Calculated properties

| Compound | Symmetry | Theory | Remark | Result |
|---|---|---|---|---|
| BiMg₂VO₆ | Cmcm | r2SCAN | without LO-TO splitting | highest Γ-point phonon frequency 953 cm^-1 |
| KMnOBr₂ | P4/mbm | r²SCAN+rVV10 | - | CBM effective mass 1.47 m_0 |
| CaCd₂Sb₂ | P3̄m1 | HSE06 | - | computed direct band gap 0.87 eV |
| Sr₄Cl₅F₃ | Pm | HSE06 | - | computed energy band gap 6.90 eV |